* H-covered Ru(0001) (θ = 1 ML, fcc sites), Ta atom (in C10H31N5Ta, which has no bond to the surface; bonded to 5 N) of reacted Ta(NMe2)5 (turned into C10H31N5Ta (with H from the slab, with no bond to the surface)), coverage 0.99 per nm²: r2SCAN ΔSCF on r2SCAN+rVV10 geometries (remark: not checked against measurements; other products may be lower; less sure for a transition metal in a compound) initial-state part of the Ta 4f7/2 shift (relative to Ta bonded to 5 N in gaseous Ta(NMe2)5, after adding the adsorbate-free surface's work function) 3.08 eV